MnAt2 [C2/m] / TPSSh / calculated band-gap energy 2.42 eV
Heusler TiRu2Al [Fm-3m] / MS2 / formation energy from the elements -0.82 eV atom⁻¹
WPt2Co [Cmcm], under an applied pressure of 2 GPa / DFT-LDA / average DOS within approximately ±0.2 eV of the Fermi level 0.958 states/eV per atom / near-E_F spin polarization -16.70 % / max. atomic spin moment m_s 0.228 μB
TaMo7 [P4/mmm], under uniaxial strain of -1.6% in the [110] direction / DFT (PBEsol) (remark: doubtful) / average DOS within approximately ±0.2 eV of the Fermi level 0.518 states/eV per atom
KCuMnCl6 [P312] / r2SCAN meta-GGA (remark: doubtful) / net magnetization 0.57 Bohr magnetons per atom
LaRhPtSi2 [P4/nmm] / HSE06 hybrid DFT / average volume per atom 17.7 A^3/atom
Cu2HgSiSe4 [I-42m] / HSE06 hybrid DFT / calculated band-gap energy 1.03 eV
YScTl2S4 [P2/m] / DFT (PBEsol) (remark: without LO-TO splitting) / maximum zone-center phonon frequency (no LO-TO splitting) 282 cm⁻¹
PdCu2Al3 [P4/mmm], under biaxial strain of -0.8% in the (001) plane / r2SCAN-L / average volume per atom 13.4 A^3/atom
carbon dioxide [Pa-3], under an applied pressure of 0.5 GPa / rev-vdW-DF2 (remark: doubtful) / hole conductivity effective mass (directional harmonic mean) 4.262 m₀
InSbTe2 [Imma] / DFT (PBEsol) / formation energy from the elements -0.16 eV atom⁻¹
Hf3Sc3Ru4Ir2 [P4/mmm] / r2SCAN-L (remark: doubtful: it includes the strain energy of another functional's geometry) / formation energy from the elements -0.89 eV atom⁻¹